{"compound": "Fe3 Ir4", "space_group": "No. 139", "method": "DFT (r2SCAN)", "energy of formation [eV per atom]": 0.0}
{"compound": "Pd6Ag5Zn", "space_group": "Cmmm", "method": "DFT (r2SCAN)", "energy of formation [eV per atom]": -0.1}
{"compound": "Y6Au2Se3S", "space_group": "C2/m", "method": "DFT (r2SCAN)", "energy of formation [eV per atom]": -1.7}
{"compound": "C₂₂H₁₆Ag₄N₁₄O₁₂", "space_group": "No. 2", "method": "r2SCAN+rVV10", "energy of formation [eV per atom]": -0.4}
{"compound": "AmTiO3Cl", "space_group": "C2/m", "method": "DFT (r2SCAN)", "energy of formation [eV per atom]": -3.2}
{"compound": "LiSr2RhO6", "space_group": "Fm-3m", "method": "DFT (r2SCAN)", "energy of formation [eV per atom]": -1.9}
{"compound": "B4 Nb1 W2", "space_group": "No. 71", "method": "DFT (r2SCAN)", "energy of formation [eV per atom]": -0.5}
{"compound": "Ga1 Mg1 Sc1 Zn1", "space_group": "No. 216", "method": "DFT (r2SCAN)", "energy of formation [eV per atom]": -0.4}